Simulation summary

According to transition-state theory on r2SCAN+rVV10, Mo(CO)6 adsorbed on hydroxylated monoclinic HfO2(-111) surface with 2.3 terminal and 2.3 bridging OH groups per nm² (lateral cell area: 1.31 nm²) (remark: not checked against measurements) has a kB T² d ln k_des/dT for molecular desorption at 250 °C of 0.83 eV, a log10 A (s⁻¹), molecular desorption, 250 °C of 17.6, a log10 of the molecular desorption rate constant in s⁻¹ at 150 °C of 7.7, a log10 of the molecular desorption rate constant in s⁻¹ at 250 °C of 9.6, a log10 of the molecular desorption rate constant in s⁻¹ at 350 °C of 10.9 and a log10 of the molecular desorption rate constant in s⁻¹ at 450 °C of 11.8.
At the transition-state theory on rev-vdW-DF2//r2SCAN+rVV10 level, bis(ethylcyclopentadienyl)ruthenium adsorbed on a full inhibitor layer of (tert-butyl)(dimethylamino)dimethylsilane (bound by SiMe2(tBu)(NMe2) + H* → SiC6H15* + C2H7N; 2.1 per nm²), less one molecule per cell, on amorphous SiO2 with 4.1 OH per nm² (1.45 nm² cell) (remark: not checked against measurements; one patch of a glass that a learned potential made; the slab has a lower form; with estimated vibrations) shows a kB T² d ln k_des/dT for molecular desorption at 250 °C of 0.68 eV, a log10 of the molecular desorption rate constant in s⁻¹ at 150 °C of 10.1, a log10 of the molecular desorption rate constant in s⁻¹ at 250 °C of 11.7 and a log10 of the molecular desorption rate constant in s⁻¹ at 350 °C of 12.7.